Calculated properties

Calculations on the reaction Ru(EtCp)* + H2 → RuH(EtCp)* + H* (with that H on an atom that held the fragment) on amorphous MoO3 with 4.1 OH per nm² (a model of molybdenum's native oxide), carrying the product of O-H* + Ru(EtCp)(NC4H4) → O-Ru(EtCp)* + pyrrole (lateral cell area: 1.46 nm²) with rev-vdW-DF2//r2SCAN+rVV10 (remark: not checked against measurements; from a constrained structure, not a true saddle; one patch of a glass that a learned potential made; the precursor's own reaction is doubtful) yield a surface reaction barrier starting from the adsorbed state of 0.72 eV and a ΔE‡ relative to the separated reactants of 0.63 eV.
Calculations on the reaction MoO2Cl2 → MoOCl2* + O* at a full inhibitor layer of pyridine (bound by pyridine → C5H4N* + ½ H2; 5.2 per nm²) on bare cubic-phase TaN(100) with a distortion (lateral cell area: 1.54 nm²) with r2SCAN+rVV10 (remark: not checked against measurements; the adsorbed precursor is ionized, so this holds only at about one per cell; the ideal slab's distortion is peculiar to this cell; the reference layer relaxed to a lower form) yield a surface reaction barrier starting from the adsorbed state of 1.65 eV.
Calculations on the reaction O-H* + MoCl5 → O-MoCl4* + HCl at a full inhibitor layer of acetylacetone (enol) (bound by Hacac + OH* → C5H7O2* + H2O; 3.3 per nm²) on amorphous HfO2 with 6.7×10¹⁴ OH/cm² (lateral cell area: 1.19 nm²) with r2SCAN+rVV10 (remark: not checked against measurements; an electron may have moved between the precursor and the surface; from a constrained structure, not a true saddle; one patch of a glass that a learned potential made; the adsorbed precursor is ionized, so this holds only at about one per cell) yield a surface reaction barrier starting from the adsorbed state of 0.98 eV.
Calculations on the reaction [C6H5N]H* + Ru(EtCp)2 → [C6H5N]Ru(EtCp)* + EtCpH (Ru(EtCp)2 = bis(ethylcyclopentadienyl)ruthenium) at a full inhibitor layer of aniline (bound by aniline + OH* → C6H6N* + H2O; 4.3 per nm²), less one molecule per cell, on amorphous InGaZnO4 with 6.9×10¹⁴ OH/cm² (lateral cell area: 1.16 nm²) with rev-vdW-DF2//r2SCAN+rVV10 (remark: not checked against measurements; a higher saddle may lie on the way; crowded by its periodic images; one patch of a glass that a learned potential made; the slab has a lower form) yield a surface reaction barrier starting from the adsorbed state of 4.13 eV.
Calculations on the reaction Ir(MeCp)(chd) → Ir(MeCp)* + chd (Ir(MeCp)(chd) = (1,3-cyclohexadiene)(methylcyclopentadienyl)iridium) on amorphous Si3N4 with surface densities of 4.3 NH2 and 4.3 NH per nm² (lateral cell area: 1.16 nm²) with r2SCAN+rVV10 (remark: this method missed its lab check on barriers; a higher saddle may lie on the way; a lower path may exist; its edge-sharing tetrahedra may be unusually reactive; one patch of a glass that a learned potential made; the saddle covers only part of the step; the slab has a lower form) yield a surface reaction barrier starting from the adsorbed state of 3.19 eV and a ΔE‡ relative to the separated reactants of 2.25 eV.
Calculations on the reaction Mo(PhEt)2 → C16H19Mo* + H* (by C-H scission; Mo(PhEt)2 = bis(ethylbenzene)molybdenum) at a full inhibitor layer of aniline (bound by aniline → C6H6N* + ½ H2; 2.7 per nm²) on clean W(110) (lateral cell area: 1.48 nm²) with rev-vdW-DF2//r2SCAN+rVV10 (remark: not checked against measurements) yield a surface reaction barrier starting from the adsorbed state of 1.27 eV.
With HSE06-D3(BJ)//r2SCAN+rVV10, we obtain for the reaction Si-H* + Ru(PhEt)(Et-chd) → Si-Ru(PhEt)(Et-chd·H)* (Ru(PhEt)(Et-chd) = (1-ethyl-1,4-cyclohexadiene)(ethylbenzene)ruthenium) on 4H-SiC(0001), with one H on each top Si atom (0.98 nm² cell) (remark: r2SCAN+rVV10 missed its lab check on barriers; a lower path may exist; crowded by its periodic images; its electronic state is in doubt; on the hexagonally stacked one of this polytype's two terraces; the path was followed in a higher electronic state; the saddle may be that of another motion) a surface reaction barrier starting from the adsorbed state of 3.17 eV.
Calculations on the reaction MoOCl4 → MoOCl3* + Cl* on Ru(0001) with 1 ML of H in fcc hollow sites (lateral cell area: 1.01 nm²) with optB88-vdW//r2SCAN+rVV10 (remark: r2SCAN+rVV10 missed its lab check on barriers; crowded by its periodic images; the adsorbed molecule is an ion; the saddle may be that of another motion) yield a surface reaction barrier starting from the adsorbed state of 0.85 eV.
With r2SCAN+rVV10, we obtain for the reaction MoOCl4 → MoOCl3* + Cl* (opening one of the surface's Si-Ge bonds) on Si0.5Ge0.5(100), with OH on each dimer's Si and H on its Ge, on alternate sides of the row (1.22 nm² cell) (remark: this method missed its lab check on barriers; a lower path may exist; an electron probably moves on adsorption; one random arrangement of the alloy; the saddle covers only part of the step; the saddle may be that of another motion) a surface reaction barrier starting from the adsorbed state of 1.26 eV.
With optB88-vdW//r2SCAN+rVV10, we obtain for the reaction C2H5* + H2 → C2H6 + H* at a full inhibitor layer of iodoethane (bound by EtI → C2H5* + I*; 1.7 per nm²) on pristine (100) surface of TiN (lateral cell area: 1.78 nm²) (remark: r2SCAN+rVV10 missed its lab check on layers' densities and losses) a surface reaction barrier starting from the adsorbed state of 0.74 eV, a ΔE‡ relative to the separated reactants of 0.50 eV, a reaction energy with the products still adsorbed, referenced to the separated reactants of -0.52 eV, a ΔE_rxn (separated reactants → separated products) of 0.03 eV and a product desorption energy of 0.54 eV.
Calculations on the reaction MoF6 → MoF5* + F* on clean Ir(111) (lateral cell area: 1.02 nm²) with RPBE//r2SCAN+rVV10 (remark: r2SCAN+rVV10 missed its lab check on barriers; a higher saddle may lie on the way; the adsorbed molecule has a nearly broken bond; the saddle may be that of another motion) yield a surface reaction barrier starting from the adsorbed state of 0.17 eV.
Calculations on the reaction Ru(acac)2(CO)2 → Ru(acac)(CO)2* + acac* (Ru(acac)2(CO)2 = bis(acetylacetonato)dicarbonylruthenium) on clean Cu(111) (lateral cell area: 1.48 nm²) with r2SCAN+rVV10 (remark: this method missed its lab check on barriers; a higher saddle may lie on the way; the adsorbed molecule has a nearly broken bond) yield a surface reaction barrier starting from the adsorbed state of 0.18 eV.
Calculations on the reaction Ru(tmm)(CO)3 → C7H5O3Ru* + H* (by C-H scission; Ru(tmm)(CO)3 = tricarbonyl(trimethylenemethane)ruthenium) on bare Ta(110) (1.23 nm² cell) with RPBE//r2SCAN+rVV10 (remark: r2SCAN+rVV10 missed its lab check on barriers; the adsorbed molecule has a nearly broken bond) yield a surface reaction barrier starting from the adsorbed state of 0.64 eV.
Calculations on the reaction MoCl5 → MoCl4* + Cl* (opening one of the surface's Si-Si bonds) on Si(100)-(2×1) with two Cl per dimer, one on each dimer atom (lateral cell area: 1.18 nm²) with r2SCAN+rVV10 (remark: this method missed its lab check on barriers; a spin crossing wasn't calculated) yield a surface reaction barrier starting from the adsorbed state of 1.65 eV and a ΔE‡ relative to the separated reactants of 1.25 eV.
Calculations on the reaction O-H* + Mo(PhEt)2 → O-Mo(PhEt)(PhEt·H)* (Mo(PhEt)2 = bis(ethylbenzene)molybdenum) on α-cristobalite SiO2(101) with 4.9 single silanols per nm² (1.63 nm² cell) with r2SCAN+rVV10 (remark: this method missed its lab check on barriers; a lower path may exist) yield a surface reaction barrier starting from the adsorbed state of 1.40 eV and a ΔE‡ relative to the separated reactants of 0.38 eV.
Calculations on the reaction C3H9OSi* + H2O → C3H10OSi + OH* at a full inhibitor layer of (dimethylamino)trimethylsilane (bound by SiMe3(NMe2) + H* → SiC3H9* + C2H7N; 2.8 per nm²) on native cobalt oxide, modelled as wurtzite CoO(0001) with 5.7 bridging OH/nm² (lateral cell area: 1.40 nm²) with r2SCAN+rVV10 (remark: this method missed its lab check on layers' densities and losses; a higher saddle may lie on the way; includes a rearrangement of the surface; the saddle may be that of another motion; the top comes before the co-reactant splits) yield a surface reaction barrier starting from the adsorbed state of 0.72 eV.
Calculations on the reaction Ru(EtCp)* + H2 → RuH(EtCp)* + H* (with that H on an atom that held the fragment) on a-Al2O3/O-Ru(EtCp)* with 7.2 OH nm⁻², formed via O-H* + Ru(EtCp)(dmpd) → O-Ru(EtCp)* + Hdmpd (lateral cell area: 1.11 nm²) with optB88-vdW//r2SCAN+rVV10 (remark: not checked against measurements; a bond of the adsorbed molecule is much longer than in the gas; one patch of a glass that a learned potential made; the slab has a lower form) yield a surface reaction barrier starting from the adsorbed state of 0.80 eV.
With ωB97M-V//r2SCAN+rVV10, we obtain for the reaction Ru(chd)(CO)2* + H2 → Ru(chd)(CO)2(H2) (which leaves the surface) on hydroxylated monoclinic ZrO2(-111), with 4.5 bridging OH per nm², carrying the product of Ru(chd)(CO)3 → Ru(chd)(CO)2* + CO (lateral cell area: 1.33 nm²) (remark: not checked against measurements) a surface reaction barrier starting from the adsorbed state of 0.81 eV, a ΔE‡ relative to the separated reactants of 0.67 eV, a reaction energy with the products still adsorbed, referenced to the separated reactants of 0.11 eV, a ΔE_rxn (separated reactants → separated products) of 0.83 eV and a product desorption energy of 0.72 eV.
Calculations on the reaction MoOF3* + H2 → MoHF3(OH)* on a-WO3:OH (4.1 nm⁻², W native-oxide model) after MoOF4 chemisorption, O-H* + MoOF4 → O-MoOF3* + HF (lateral cell area: 1.46 nm²) with HSE06-D3(BJ)//r2SCAN+rVV10 (remark: not checked against measurements; from a constrained structure, not a true saddle; one patch of a glass that a learned potential made; the precursor's own reaction is doubtful) yield a surface reaction barrier starting from the adsorbed state of 2.22 eV and a ΔE‡ relative to the separated reactants of 2.20 eV.
Calculations on the reaction Hf(NEtMe)4 → Hf(NEtMe)3* + NEtMe* (Hf(NEtMe)4 = tetrakis(ethylmethylamido)hafnium) on bare NiAl(110) (0.92 nm² cell) with RPBE//r2SCAN+rVV10 (remark: r2SCAN+rVV10 missed its lab check on barriers; crowded by its periodic images) yield a surface reaction barrier starting from the adsorbed state of 0.73 eV and a ΔE‡ relative to the separated reactants of 1.82 eV.
Calculations on the reaction Ge-H* + MoCl5 → Ge-Cl* + MoHCl4 on Ge(100)-(2×1) with two H per dimer, one on each dimer atom (lateral cell area: 1.28 nm²) with optB88-vdW//r2SCAN+rVV10 (remark: r2SCAN+rVV10 missed its lab check on barriers; a lower path may exist; an electron probably moves on adsorption) yield a surface reaction barrier starting from the adsorbed state of 0.66 eV.
With r2SCAN+rVV10, we obtain for the reaction Mo(cht)(CO)2* + H2 → Mo(cht)(CO)(H2)* + CO on amorphous Ta2O5 with 4.7 OH/nm² after Mo(cht)(CO)3 → Mo(cht)(CO)2* + CO (lateral cell area: 1.27 nm²) (remark: not checked against measurements; one patch of a glass that a learned potential made; the ligand could probably leave far faster unaided; the slab has a lower form) a surface reaction barrier starting from the adsorbed state of 1.93 eV and a ΔE‡ relative to the separated reactants of 1.78 eV.
Calculations on the reaction MoCl5 → MoCl4* + Cl* at a full inhibitor layer of butylphosphonic acid (bound by BuPO3H2 → PC4H10O3* + ½ H2; 5.4 per nm²) on bare Co(0001) (1.47 nm² cell) with optB88-vdW//r2SCAN+rVV10 (remark: not checked against measurements; a surface atom is drawn up, over an unknown barrier; from a constrained structure, not a true saddle; the adsorbed precursor is ionized, so this holds only at about one per cell; the true top may be higher) yield a surface reaction barrier starting from the adsorbed state of 4.34 eV.
With r2SCAN+rVV10, we obtain for the reaction C4H12NOSi* + H2 → C4H13NOSi + H* at a full inhibitor layer of bis(dimethylamino)dimethylsilane (bound by SiMe2(NMe2)2 + H* → SiC4H12N* + C2H7N; 1.9 per nm²) on disordered RuO2 layer on Ru(0001), with 3.8 OH per nm² (a model of ruthenium's native oxide) (1.57 nm² cell) (remark: this method missed its lab check on layers' densities and losses; one patch of a glass that a learned potential made; the reference surface relaxed to a lower form; the surface rearranged as it relaxed) a surface reaction barrier starting from the adsorbed state of 0.27 eV, a ΔE‡ relative to the separated reactants of 0.21 eV, a reaction energy with the products still adsorbed, referenced to the separated reactants of -0.65 eV, a ΔE_rxn (separated reactants → separated products) of 0.96 eV and a product desorption energy of 1.61 eV.
With ωB97M-V//r2SCAN+rVV10, we obtain for the reaction O-H* + Hf(MeCp)2Me(OMe) → O-Hf(MeCp)2Me* + MeOH (Hf(MeCp)2Me(OMe) = methoxo(methyl)bis(methylcyclopentadienyl)hafnium) on NH2/OH/NH-terminated amorphous Si2N2O (1.7, 3.4 and 3.4 groups/nm², respectively) (lateral cell area: 1.18 nm²) (remark: r2SCAN+rVV10 missed its lab check on barriers; its edge-sharing tetrahedra may be unusually reactive; one patch of a glass that a learned potential made; the slab has a lower form) a surface reaction barrier starting from the adsorbed state of 0.70 eV and a ΔE‡ relative to the separated reactants of -0.56 eV.
With r2SCAN+rVV10, we obtain for the reaction Ru(EtCp)(dmpd) → Ru(EtCp)* + dmpd* (Ru(EtCp)(dmpd) = (2,4-dimethylpentadienyl)(ethylcyclopentadienyl)ruthenium) on bare Pt(111) (1.07 nm² cell) (remark: this method missed its lab check on barriers; a higher saddle may lie on the way; crowded by its periodic images; its electronic state is in doubt; the adsorbed molecule has a nearly broken bond; the saddle may be that of another motion) a surface reaction barrier starting from the adsorbed state of 1.53 eV.
Calculations on the reaction MoF5* + H2 → MoHF4* + HF on Cu2O(100) with 5.6 bridging OH per nm² (a model of copper's native oxide), carrying the product of O-H* + MoF6 → O-MoF5* + HF (lateral cell area: 1.43 nm²) with optB88-vdW//r2SCAN+rVV10 (remark: not checked against measurements; a lower path may exist; a spin crossing wasn't calculated; the precursor's own reaction is doubtful; the saddle covers only part of the step) yield a surface reaction barrier starting from the adsorbed state of 1.28 eV and a ΔE‡ relative to the separated reactants of 1.21 eV.
Calculations on the reaction Ru(dmbd)(CO)3 → Ru(dmbd)(CO)2* + CO (Ru(dmbd)(CO)3 = tricarbonyl(2,3-dimethylbutadiene)ruthenium) on hydroxylated wurtzite ZnO(0001), with 5.6 bridging OH per nm² (1.08 nm² cell) with rev-vdW-DF2//r2SCAN+rVV10 (remark: r2SCAN+rVV10 missed its lab check on barriers; a lower, reacted state exists; the polar slab has an unscreened field) yield a surface reaction barrier starting from the adsorbed state of 1.33 eV.